According to r²SCAN, Ge5Si (space group Imm2) (remark: doubtful: it includes the strain energy of another functional's geometry) has a formation energy from the elements of 0.0 eV atom⁻¹.

At the PBEsol level, a (001)-oriented slab of CdO (ca. 12 Å thick) (remark: doubtful) shows a density of electronic states g(E) within roughly 0.2 eV on either side of the Fermi level of 0.060 states/eV per atom.